First-principles data

HSE06+D3(BJ) run on hexagonal SbSeCl (space group P63mc, #186), substitutional Te impurity at the Se site, 1 in 18 finished: computed largest Eg near the Fermi energy = 1.347 eV, computed highest occupied to lowest unoccupied eigenvalue gap = 1.347 eV